HSE gives the (110) surface of Nb5Cu (P4/mmm) (4.7 Å film) a computed E_gap of 0.00 eV.